Calculations on a rutile cell of 8 TiO2 formula units with 2 Ti replaced with Y and 1 O atom removed (lowest arrangement found, (001) film at 0% biaxial strain, space group Imm2) with GGA-PBEsol (remark: not checked against measurements) yield a strain energy relative to the unstrained cell of 0.0 meV per formula unit and an in-plane stress (σ_xx + σ_yy)/2 (tensile positive) of 0.0 GPa.
Calculations on AlI2* + CoCl2* → AlClI2* + CoCl* on CoAl(110) (Al/Co termination) with harmonic transition-state theory on rev-vdW-DF2 (remark: this method missed its lab check on barriers; a bond is so stretched that an adsorbate may be little more than its pieces; close to its periodic image, so may depend on the cell's size; only an estimate, as no saddle converged; further bonds break past the saddle) yield a log₁₀(k_1/s⁻¹), forward step, per site with θ = 1 for each adsorbed reactant, T = 200 °C of 13.0, a log₁₀(k_1/s⁻¹), forward step, per site with θ = 1 for each adsorbed reactant, T = 300 °C of 13.1 and a log₁₀(k_1/s⁻¹), forward step, per site with θ = 1 for each adsorbed reactant, T = 400 °C of 13.1.